DFT results

RPBE//rev-vdW-DF2 predicts that the decomposition of surface-bound CH2C(O)O to surface-bound CHC(O)O and hydrogen adatom on Mo(321) (remark: not checked against measurements) has a ΔrE for separately adsorbed species of -0.43 eV.

r2SCAN+rVV10 predicts that the band of the twist of SiH2 bonded to C and Cl (one mode per cell) at the reacting site after the step SiH2Cl2(g) → SiH2Cl* + Cl* (at the two atoms of one dimer (bare Si and bare C)) on Si(001)-(2×1):H surface (termination intact outside the sites involved) (slab model with a cell area of 2.4 nm²) (remark: not checked against measurements; this method's intensities are noisy on Si and Ge, and weak ones by twofold or more; the product may have lower forms) has an IR intensity per cell with the field normal to the surface of 0.4 km/mol.

r2SCAN with spin–orbit coupling + Boltzmann transport with a constant mean free path gives ThCr2Si2-type Ru2BaAs2 in I4/mmm (crystal structure from r2SCAN) (remark: the same calculation in r2SCAN missed its lab check) a Hall carrier density at 295 K from the absolute value of the average Hall coefficient of 2.36 ×10²² cm⁻³ and a 295 K Hall mobility per nm of MFP of 0.986 cm²/(V s).

r2SCAN predicts that substitutional F on the O site in amorphous In-Zn-O (In:Zn = 1:1) (site-averaged, EF at the CBM, relative to ½F2 and ½O2) (remark: a learned potential made the glass; not checked against measurements; the sites that gave a value needn't be typical; some sites trap no further electrons; some of its traps are shallow in r2SCAN, and may ionise in a larger cell) has an E_f (q = -1) of 1.13 eV.

PBEsol predicts that scandium and tantalum co-doped HfO2, monoclinic P21/c polymorph, 3.12% and 3.12% of cation sites respectively (stress-free, Hf30ScTaO64 SQS supercell, one configuration) (remark: not checked against measurements) has a mean electronic dielectric constant of 4.99.

r2SCAN molecular dynamics predicts that the recoil ejection of Ge from the surface of Si0.5Ge0.5(100)-p(2×2) (clean, buckled dimers) (kick along the outward normal to the Ge atom, which has 1 Ge-Ge and 2 Ge-Si bonds to the surface and lies 0.01 Å below the highest atom, 1.22 nm² cell at 0 K, one trajectory after a recoil of 7.778 eV) has a height of the Ge atom above its initial position at 13.09 fs of 0.58 angstrom, a height of the Ge atom above its initial position at 24.03 fs of 1.03 angstrom, a height of the Ge atom above its initial position at 39.16 fs of 1.56 angstrom, a height of the Ge atom above its initial position at 57.35 fs of 2.09 angstrom, a height of the Ge atom above its initial position at 74.98 fs of 2.52 angstrom and a height of the Ge atom above its initial position at 98.53 fs of 3.01 angstrom.

ωB97M-V//ωB97X-D3(BJ) gives dissociative electron ionisation of an isolated P(OH)3 molecule into P(OH)2⁺, neutral OH and 2 outgoing electrons (remark: not checked against measurements) a thermodynamic threshold (T = 0 K) of 11.53 eV.

TASK on r2SCAN geometries gives InP (F-43m) with Ge on 1.56% of the In sites (3.1×10²⁰ cm⁻³) (periodic array of neutral dopants, at the undoped r2SCAN+rVV10 lattice, no spin-orbit coupling) (remark: not checked against measurements; its carriers are neither clearly free nor bound; the conduction band edge is ill-defined) a shift ΔE of the lowest CBM-derived majority-spin level upon doping of -0.352 eV, a spectral weight of the lowest majority-spin level of the split conduction band minimum of 37 %, an energy change from undoped to doped crystal for the second-lowest majority-spin sublevel of the conduction band minimum of 0.135 eV and a spectral weight of the second-lowest level into which the conduction band edge splits (majority spin) of 61 %.